First-principles data

thortveitite-type In$_2$Si$_2$O$_7$, $\mathrm{N_{O}}$ defect, Wyckoff 8j, (x, y, z) = (0.23, 0.16, 0.22), defect E$_f$ minimized over growth conditions by r²SCAN with HSE06 band edges (remark: further charges may be stable) => formation energy ΔE$_f$ with the Fermi level at the center of the bandgap 2.60 eV
Ba(N$_3$)$_2$ in P2$_1$/m, monoclinic, $\mathrm{Si_{N}}$ defect, atomic position 2e: 0.35, 0.25, 0.89 by HSE => triple donor level (3+/2+) above E$_v$ 1.29 eV, triple donor level (3+/2+) below E$_c$ 3.80 eV, double donor level (2+/1+) above E$_v$ 1.96 eV, double donor level (2+/1+) below E$_c$ 3.13 eV, donor level (1+/0) above E$_v$ 2.02 eV, donor level (1+/0) below E$_c$ 3.08 eV
BaCaMgSbP in Cmc2$_1$, orthorhombic, $\mathrm{v_{Ba}}$ defect by r²SCAN+rVV10 with HSE06 band edges (remark: further charges may be stable) => transition level (2+/0) above E$_v$ 0.07 eV, transition level (2+/0) below E$_c$ 1.23 eV, transition level (0/2−) above E$_v$ 0.22 eV, transition level (0/2−) below E$_c$ 1.08 eV
Cu$_2$MgSiS$_4$ in I$\bar{4}$2m, tetragonal, $\mathrm{v_{Cu}}$ defect by HSE => acceptor level (0/1−) above E$_v$ 0.22 eV, acceptor level (0/1−) below E$_c$ 2.75 eV
Hf$_2$Ru$_3$Sb$_2$ (hafnium ruthenium antimonide) in R3m, rhombohedral, (01$\bar{1}$5) slab, terminated by Hf over Ru and Sb, from the bulk band edges by HSE => E$_{vac}$ − E$_{CBM}$ 2.38 eV
Sr$_3$TiRuO$_7$ (strontium titanium ruthenium oxide) in I4mm, tetragonal, (101) slab, terminated by half a plane of Sr over O, Sr, O and TiO by r²SCAN => E$_{vac}$ − E$_F$ 2.41 eV
FeNbF$_6$ (iron niobium fluoride) in P$\bar{1}$, triclinic, (01$\bar{1}$) slab, terminated by F over 2 F by r²SCAN+U => specific surface energy 0.28 J/m²
Ba-Mg-Bi compound BaMg$_5$Bi$_4$ in P$\bar{3}$m1, trigonal, $\mathrm{Cr_{Mg}}$ defect, 2d site at (1/3, 2/3, 0.2), at the chemical potential limit minimizing the defect formation energy by r²SCAN+rVV10 with HSE06 band edges => formation energy at the VBM for charge state +2 1.66 eV, formation energy at the VBM for charge state +1 1.17 eV, formation energy at the VBM for charge state 0 1.18 eV, formation energy at the VBM for charge state -1 1.48 eV
AlAs (aluminum arsenide), interstitial tin ($\mathrm{Sn_{i}}$) diffusion, zinc-blende, 2+ charge state by HSE => three-dimensional diffusion barrier 0.99 eV
Cu$_2$HfTe$_2$S in C2/m, monoclinic, $\mathrm{N_{S}}$ defect, optimal growth conditions for forming the defect by r²SCAN with HSE06 band edges => formation energy ΔE$_f$ with the Fermi level at the center of the bandgap 2.41 eV
high-temperature BaGeO$_3$ (011) surface, terminated by BaO over O by r²SCAN => occupied surface-state energy relative to the VBM 0.63 eV, E$_{CBM}$ − E$_{SS}$ (lowest unoccupied surface state) 0.13 eV, directionally averaged tensile surface stress 0.0 N/m
La$_4$N$_2$Se$_3$ in C2/c, monoclinic, $\mathrm{F_{Se}}$ defect, atomic position 4e: 0, 0.4, 0.25 by HSE => donor level (1+/0) above E$_v$ 2.35 eV, donor level (1+/0) below E$_c$ 0.04 eV
PrNi$_2$P$_2$ (praseodymium nickel phosphide) in I4/mmm, tetragonal, (103) slab, terminated by Ni over P by r²SCAN => E$_{vac}$ − E$_F$ 3.68 eV
MgHgS2 in R3m, neutral Hg vacancy, Hg-rich by r²SCAN => change in net magnetisation 0.0 μB
Ca3Zn4Si4 in Immm, (010) surface, ending in Ca3Zn4Si4 over Ca3Zn4Si4 by r²SCAN => specific surface energy 1.08 J/m²
olivine-type CaYGaO$_4$ (100) surface in Pnma, orthorhombic, terminated by O over 2 Ca, from the bulk band edges by r²SCAN => ionisation energy 5.58 eV
La-Ir compound LaIr$_3$ in R$\bar{3}$m, rhombohedral by r²SCAN => density of states at the Fermi level with spin-orbit coupling 0.80 per eV per atom, cohesive energy with SOC 6.34 eV atom⁻¹
Ni$_{0.75}$Mn$_{0.25}$O in Fm$\bar{3}$m, cubic, substitutionally disordered alloy by r²SCAN+U => site-averaged size of the atomic-sphere spin moment on nickel 1.65 μB, site-averaged size of the atomic-sphere spin moment on manganese 4.16 μB
MgMo$_2$O$_7$ (magnesium molybdenum oxide) in P2$_1$/c, monoclinic, (001) slab, terminated by O over O and MgO$_2$ by r²SCAN => occupied surface-state energy relative to the VBM 0.17 eV, directionally averaged tensile surface stress 0.9 N/m
Ti$_2$Rh$_6$B (titanium rhodium boride) in Fm$\bar{3}$m, cubic, (111) slab, terminated by TiRh$_3$ over B by r²SCAN => specific surface energy 2.47 J/m²
Al7BN8 in Cm, N on Al's site, site 4b at 0.26 0.25 0.51 by r²SCAN with HSE06 band edges (remark: further charges may be stable) => emission linewidth at 300 K for electron capture by the +1 charge state 0.70 eV
AgAsTeO$_6$ in P$\bar{3}$1c, trigonal, $\mathrm{Si_{As}}$ defect, in equilibrium with the competing phases the host would decompose into by r²SCAN with HSE06 band edges (remark: further charges may be stable) => formation energy at the VBM for charge state 0 1.64 eV, formation energy at the VBM for charge state -1 2.30 eV
BaTi$_4$O$_9$ (barium titanium oxide) in Pmmn, orthorhombic, (001) slab, terminated by 2 O over O, from the bulk band edges by r²SCAN => ionisation energy 7.54 eV
La$_4$AsS$_3$ (101) surface in I4/mmm, tetragonal, terminated by half a plane of LaS over LaS and LaAs by r²SCAN+rVV10 => directionally averaged tensile surface stress 0.8 N/m